According to HISS, a pair made of Si on the Hf site and an O monovacancy (SiHf–VO) in monoclinic HfO₂ in P2₁/c (3-coordinate O site, mean O–Hf bond length 2.08 Å, spin-only moments 0 μB (charge -2) and 1 μB (charge -3), charge -3 in a higher-lying local minimum) (remark: it has rearranged away from the named sites; one charge is never the lowest (negative U)) has a mass-weighted displacement ΔQ between the charge states (-2/-3) of 5.01 amu^½ Å and a largest displacement of an atom between the charge states (-2/-3) of 0.37 Å. At the DD-r2SCAN level, a pair made of Hf on the Si site and the F interstitial (Hf_Si–Fᵢ) in α-quartz SiO₂ in P3₂21 (total magnetic moment 0 μB for q = +1 and 1 μB for q = 0, metastable configuration at q = +1) (remark: the same atoms are lower as another defect) shows a mass-weighted displacement ΔQ between the charge states (+1/0) of 6.41 amu^½ Å and a largest displacement of an atom between the charge states (+1/0) of 0.95 Å. According to HISS, a pair made of Ga on the Hf site and an O monovacancy (GaHf–VO) in HfZrO₄ in Pc (at an O site coordinated by 2 Hf and 1 Zr (mean distance 2.11 Å), magnetic moment 1 μB in charge state -2 and 0 μB in charge state -3) (remark: it has rearranged away from the named sites) has a mass-weighted displacement ΔQ between the charge states (-2/-3) of 3.30 amu^½ Å and a largest displacement of an atom between the charge states (-2/-3) of 0.28 Å.